With r2SCAN meta-GGA, we obtain for LaAg4ZnAl2 in R-3m a colour CIELAB (L*) of 81, a colour CIELAB (a*) of -3, a colour CIELAB (b*) of 6 and a colour CIELAB (C*) of 7.
Calculations on CaLa4Ag5 in P4/mmm, #123 with r2SCAN meta-GGA yield a colour CIELAB (L*) of 77, a colour CIELAB (a*) of -4, a colour CIELAB (b*) of 7 and a colour CIELAB (C*) of 8.